First-principles data

## N on O's site near the interface of SiO2 on Si3N4, 1.4 Å into the amorphous SiO2 from interface 2, at a site bonded to 2 Si
TASK results
remark: one site in one model; one charge is only metastable; the same calculation in HSE06 missed its lab check
transition level above valence band of amorphous Si3N4 (+1/0): -0.66 eV

## near-interfacial H_i defect in an a-Al₂O₃/a-Si₃N₄ stack, 4.6 Å deep in the amorphous Al₂O₃ measured from interface #1, number of bonds: 1 to O for charge +1 e, 1 to Al for charge -1 e
DFT (r2SCAN) results
remark: one site in one model; a metastable level in HSE06; the H stays a proton, with its electrons on the stack's own atoms; its depth differs with its charge; the same calculation in HSE06 missed its lab check
transition level above valence band of amorphous Si3N4 (+1/0): 1.95 eV